First-principles data

* layer of atomic N on the Si-terminated hexagonal MoSi2(10-11) surface, θ_N = 5.6 atoms/nm²: r2SCAN+rVV10 on rescaled rev-vdW-DF2 geometries (remark: the same calculation in rev-vdW-DF2 missed its lab check on pure metals; the layer reconstructs the surface, and other reconstructions may be lower; metastable, as a structure with another adatom moved lies lower) per-N average adsorption energy relative to gaseous NH3 minus 3/2 gaseous H2, negative if exothermic 0.14 eV
* atomic N adsorbed as a layer on the Si-terminated (011) face of IrSi, b < a < c, 5.1 × 10¹⁴ cm⁻² N: RPBE on rescaled rev-vdW-DF2 geometries (remark: the same calculation in rev-vdW-DF2 missed its lab check on pure metals; the layer reconstructs the surface, and other reconstructions may be lower; metastable, as a structure with two adatoms bonded lies lower) per-N average adsorption energy relative to gaseous NH3 minus 3/2 gaseous H2, negative if exothermic 1.96 eV